Simulation summary

L12 TaCo3(111) (Pm-3m), film 6.2 angstroms in thickness by DFT (PBEsol) → avg. NN distance rNN 2.488 angstrom, film thickness measured between the outermost atomic centers 4.054 angstrom, separation of the closest pair of atoms 2.484 angstrom
α-Si3N4 (P31c), Al substituting for Si (site 2 of 2), 1 in 12 by DFT (LDA) (remark: doubtful: it includes the strain energy of another functional's geometry) → substitutional energy 1.55 eV
Co3Cu2(001) (Immm), film 12.6 angstroms in thickness by vdW-DF-cx → magnetization M 0.97 μB per atom
Sc2AlGaO6 (Cm) by DFT (PBE) (remark: doubtful: it includes the strain energy of another functional's geometry) → enthalpy of formation -2.92 eV atom⁻¹
SrTiO3 (P4/mmm), lanthanum-on-strontium substitution, 1-in-6 doping, with +1% equibiaxial strain parallel to (001) by SevenNet-0 (machine-learned potential) → substitutional energy -1.07 eV
SrLi4CTe(11-20) (R3m), film 4.3 angstroms in thickness by PET-OMAD-S (machine-learned potential) (remark: doubtful: the cells may differ in a second way, such as a distortion that only some of them made, so their differences needn't come from the stated change) → E_surf 0.35 J/m2
W3MoSi8 (Cmmm) by rSCAN → density of states N(E) averaged over approximately EF ± 0.4 eV 0.097 states/eV per atom
Pd7Se2(010) (P2_1/c), film 8.0 angstroms in thickness by DFT (r2SCAN) → E_vac − EF 4.97 eV
YLaGe2O7 (C2) by MACE-MPA-0 (machine-learned potential) → bulk modulus 105 GPa
Ti2CuAl (Pmmm), (110) surface, 9.2 Å film by DFT (r2SCAN) → avg. NN distance rNN 2.653 angstrom, film thickness measured between the outermost atomic centers 7.210 angstrom, separation of the closest pair of atoms 2.624 angstrom
Al3P2As(11-20) (P3m1), film 7.8 angstroms in thickness by PBE+D3(BJ) → ionization potential (IP) 5.58 eV
PdCuGe4 (R-3m) by DFT (PBE) → density of states N(E) averaged over approximately EF ± 0.4 eV 0.402 states/eV per atom
3R-CuInO2, chlorine-on-oxygen substitution, 1 out of 14 by DFT (PBEsol) → calculated occupied-unoccupied gap 0.000 eV, calculated largest Eg near the Fermi energy 0.220 eV
W2MoSi6(001) (Immm), film 19.4 angstroms in thickness by PET-OMat-S (machine-learned potential) → E_surf 2.56 J/m2
GeSiC2 (P-6m2) by DFT (r2SCAN) → calculated largest Eg near the Fermi energy 1.789 eV, calculated occupied-unoccupied gap 1.789 eV
SnCuO2 (P4mm) by rVV10 → lattice constant a 3.883 angstrom, ρ 5.609 g/cc, avg. NN distance rNN 2.051 angstrom